{"compound": "In2AlPAs2", "space_group": "Imm2", "method": "DFT-PBEsol", "average volume per atom [Å3/atom]": 25.2}
{"compound": "Ta2CS", "space_group": "R-3m, no. 166", "system": "-2.4% (10-10) biaxial strain", "method": "DFT-r2SCAN", "average volume per atom [Å3/atom]": 13.4}
{"compound": "Cd6S3SeTe2", "space_group": "P3m1", "method": "Stillinger-Weber (force field)", "average volume per atom [Å3/atom]": 28.1}
{"compound": "ZrTaSiN", "space_group": "R3m, no. 160", "method": "CHGNet 0.3.0 (machine-learned potential)", "average volume per atom [Å3/atom]": 14.6}
{"compound": "Li2TaNbO6", "space_group": "R3, no. 146", "system": "uniaxially strained by -1.6% along [0001]", "method": "PET-OMat-S+D3(BJ) (machine-learned potential)", "average volume per atom [Å3/atom]": 10.6}
{"compound": "FeCoB2", "space_group": "P21/m, no. 11", "method": "DFT-PBE", "average volume per atom [Å3/atom]": 7.9}
{"compound": "Tl6Sb5Bi", "space_group": "P-4m2, no. 115", "method": "DFT-r2SCAN", "average volume per atom [Å3/atom]": 38.1}
{"compound": "Sb2Te2S", "space_group": "R3m, no. 160", "method": "PBE+D3(BJ)", "average volume per atom [Å3/atom]": 28.5}